First-principles data

a-Al$_2$O$_3$ surface, F surface density 7.2 nm⁻², reaction Al* + F* + SiH4(g) → AlH* + SiH3F(g) at a top Al atom (originally bonded to 2 O and 2 F), periodic surface cell, 1.11 nm² in area; rev-vdW-DF2//r²SCAN+rVV10 (remark: not checked against measurements; one patch of a glass that a learned potential made; the surface is metastable, as it has a lower form); reaction energy of the ligand's uptake: 0.58 eV
SnF$_4$(001), reaction SnCl3* + F* + SiCl4(g) → SnCl4* + SiFCl3(g) at a top Sn atom (originally bonded to 6 F), periodic surface cell, 1.65 nm² in area; rev-vdW-DF2//r²SCAN+rVV10 (remark: not checked against measurements; a state may be metastable); reaction energy of the ligand's uptake: -0.32 eV
bare bixbyite In2O3(111), reaction In(OiPr)* + iPrOH(g) → In(OiPr)2* + H* (on O) at a top In atom (originally bonded to 5 O), 1.78 nm² cell; HSE06-D3(BJ)//r²SCAN+rVV10 (remark: not checked against measurements; a state may be metastable); reaction energy of the ligand's uptake: -1.69 eV
fluorinated m-HfO$_2$($\bar{1}$11) with 18.3 F/nm², reaction Hf(OCH3)* + F* + Si(CH3)3(OCH3)(g) → Hf(OCH3)2* + SiF(CH3)3(g) at a top Hf atom (originally bonded to already come out onto the surface, 6.3 Å from its site, and has 6 F), rebuilt surface geometry, in-plane cell area 1.31 nm²; r²SCAN+rVV10 (remark: not checked against measurements; includes a rearrangement of the surface; the surface has many rebuilt forms, and lower ones may exist; the surface is metastable, as it has a lower form); reaction energy of the ligand's uptake: -0.37 eV
fluorinated β-Ga$_2$O$_3$(010) with 11.6 F/nm², reaction GaH* + F* + SiH4(g) → GaH2* + SiH3F(g) at a top Ga atom (originally bonded to 3 F and 2 O), periodic surface cell, 1.37 nm² in area; RPBE//r²SCAN+rVV10 (remark: not checked against measurements; a state may be metastable; the surface is metastable, as it has a lower form); reaction energy of the ligand's uptake: 0.15 eV
F-covered bixbyite Y$_2$O$_3$(111) with 3.1 F atoms per nm², reaction Y(acac)2* + F* + Sn(acac)2(g) → Y(acac)3* + SnF(acac)(g) at a top Y atom (originally bonded to 3 O and 3 F), periodic surface cell, 1.94 nm² in area; RPBE//r²SCAN+rVV10 (remark: not checked against measurements; a state may be metastable); reaction energy of the ligand's uptake: 0.92 eV
CuCl$_2$(001), reaction Cu(CH3CN)* + CH3CN(g) → Cu(CH3CN)2* at a top Cu atom (originally bonded to 4 Cl), periodic surface cell, 1.67 nm² in area; RPBE//r²SCAN+rVV10 (remark: not checked against measurements; a lower magnetic state may exist; a state may be metastable; another spin state is close in energy; includes a change of distant moments; its electronic state is in doubt); reaction energy of the ligand's uptake: 0.18 eV
HfF$_4$(100) plus one HfF$_4$ unit, reaction Hf(acac)* + F* + Hacac(g) → Hf(acac)2* + HF(g) at the added Hf atom (originally bonded to 6 F), periodic surface cell, 1.52 nm² in area; RPBE//r²SCAN+rVV10 (remark: not checked against measurements); reaction energy of the ligand's uptake: 0.38 eV
AlF$_3$/α-AlF$_3$(01$\bar{1}$2) with one AlF$_3$ unit added, reaction AlI2* + F* + SiI4(g) → AlI3* + SiFI3(g) at the added Al atom (originally bonded to 5 F), periodic surface cell, 1.92 nm² in area; HSE06-D3(BJ)//r²SCAN+rVV10 (remark: not checked against measurements; a state may be metastable); reaction energy of the ligand's uptake: -0.07 eV
HfO$_2$($\bar{1}$11) (monoclinic, chlorinated surface, 9.2 Cl/nm²), reaction Hf* + CO(g) → Hf(CO)* at a top Hf atom (originally bonded to 4 O and 3 Cl), periodic surface cell, 1.31 nm² in area; ωB97M-V//r²SCAN+rVV10 (remark: not checked against measurements; includes the strain of a crowded layer; may include a rearrangement of the surface); reaction energy of the ligand's uptake: -0.29 eV
amorphous-state GaF$_3$, reaction GaCl* + F* + HCl(g) → GaCl2* + HF(g) at a top Ga atom (originally bonded to 5 F), periodic surface cell, 1.39 nm² in area; rev-vdW-DF2//r²SCAN+rVV10 (remark: not checked against measurements; a state may be metastable; one site of one small amorphous model); reaction energy of the ligand's uptake: -0.12 eV
NiCl2(10-14), reaction Ni* + SMe2(g) → Ni(SMe2)* at a top Ni atom (originally bonded to 5 Cl), 1.44 nm² cell; r²SCAN+rVV10 (remark: not checked against measurements); reaction energy of the ligand's uptake: -1.20 eV